Computed values

formula & space group & system & functional & remark & result \\
\hline
Ti$_2$Bi$_2$O$_7$ & #12 & (110) face, film thickness 5.6 Å & r2SCAN meta-GGA & - & surface energy 0.75 J/m² \\
Au$_2$TlRbI$_4$ & #23 & (001) face, film thickness 8.7 Å & HSE06 hybrid DFT & - & mean nearest-neighbour distance 2.836 angstrom; vertical distance between the film's topmost and bottommost nuclei 8.139 angstrom; minimum atomic pair distance r$_{min}$ 2.577 angstrom \\
HfBa$_2$Se$_4$ & #139 & (100) face, film thickness 12.8 Å & DFT-LDA & - & E$_{vac}$ − E$_{CBM}$ 3.99 eV \\
Ir$_5$Ta$_4$ & #139 & substitutional silver on the iridium site (next to 6 Ir and 6 Ta), substituted fraction x = 1/15 & optPBE-vdW & - & DOS within ~0.4 eV of E$_F$ 0.704 states/eV per atom \\
NiCo2Se4 & I41/amd & Sb substituting for Se, 1 in 16 & r2SCAN meta-GGA & - & DOS within ~0.4 eV of E$_F$ 0.548 states/eV per atom \\
ScSe$_5$ & #63 & atomically thin sheet, 2 layers thick & HSE06+D3(BJ) & doubtful & E$_{vac}$ − E$_F$ 5.75 eV \\
ZnSrB$_2$O$_5$ & #5 & neutral oxygen-site vacancy (site 3 of 3), 27-atom simulation cell & HSE06 hybrid DFT & - & computed widest band gap in the vicinity of the Fermi level 4.632 eV; computed E$_{gap}$ (HOMO-LUMO) 4.632 eV \\
altaite (PbTe) & - & substitutional erbium on the lead site, substituted fraction x = 1/16 & GGA-PBEsol & doubtful & substitution energy -2.26 eV \\
Y3Ag3Ga8 & C2/m & Zr substituting for Y (17-fold site), 1 in 6 & SevenNet-0 (machine-learned potential) & - & substitution energy 0.78 eV \\
CoFe$_6$MnB$_4$ & #35 & neutral carbon in an interstitial position, 36-atom simulation cell & r2SCAN meta-GGA & - & DOS within ~0.4 eV of E$_F$ 0.468 states/eV per atom; DOS spin polarization near E$_F$ -34.64 %; net magnetic moment of the simulation cell (spin only) 52.25 μB; largest on-site spin moment 2.803 μB \\
Sc$_2$LuYO$_6$ & #146 & neutral lutetium-site vacancy, 40-atom simulation cell & HSE06 hybrid DFT & - & average outward displacement of the defect's nearest neighbors 0.245 angstrom; maximum host-atom displacement 0.293 angstrom \\
CdPb$_3$Te$_4$ & #65 & substitutional thallium on the lead site (site 2 of 2), substituted fraction x = 1/12 & r2SCAN-L & doubtful: it includes the strain energy of another functional's geometry & substitution energy 0.49 eV \\
Al$_2$InNi$_3$ & #123 & (110) face, film thickness 8.3 Å & PET-OMat-S (machine-learned potential) & - & surface energy 1.25 J/m² \\
Li$_2$RbF$_3$ & #71 & (100) face, film thickness 3.8 Å & GGA-PBEsol & - & surface energy 0.40 J/m² \\
Ni$_2$CoMo$_3$Si$_3$ & #44 & (100) face, film thickness 5.5 Å & HSE12 & - & DOS within ~0.2 eV of E$_F$ 0.443 states/eV per atom \\
AuRb$_2$Cl & #166 & (10$\bar{1}$0) face, film thickness 5.4 Å & GGA-PBEsol & - & E$_{vac}$ − E$_{CBM}$ 1.86 eV \\
CrVO4-type AlPO$_4$ & - & neutral phosphorus-site vacancy, 48-atom simulation cell & mTASK & - & net magnetic moment of the simulation cell (spin only) 5 μB; largest on-site spin moment 1.238 μB \\
La$_2$MgO$_4$ & #64 & (110) face, film thickness 12.5 Å & DFT-LDA & doubtful: it includes the strain energy of another functional's geometry & surface energy 1.47 J/m² \\
ZnBaGe$_3$ & #107 & (100) face, film thickness 9.4 Å & BLYP & - & E$_{vac}$ − E$_F$ 2.94 eV \\
Al$_2$SrH$_2$ & #164 & - & vdW-DF2 & doubtful: it includes the strain energy of another functional's geometry & formation enthalpy -0.43 eV atom⁻¹ \\
Sr3GeO & Pnma & (100) surface, 3.5 Å film & PET-OMAD-S (machine-learned potential) & - & surface energy 0.63 J/m² \\
SrGe2 & Pnma & neutral Ar interstitial, 24-atom cell, Ge-rich & PET-OMat-S (machine-learned potential) & doubtful & formation energy E$_f$ 2.34 eV \\
Fe$_2$RuZr$_3$ & #123 & (101) face, film thickness 9.0 Å & GGA-PBEsol & - & mean nearest-neighbour distance 2.586 angstrom; vertical distance between the film's topmost and bottommost nuclei 7.764 angstrom; minimum atomic pair distance r$_{min}$ 2.469 angstrom \\
VHfS$_2$Se$_2$ & #6 & atomically thin sheet, 2 layers thick & HISS & doubtful & E$_{vac}$ − E$_F$ 6.89 eV \\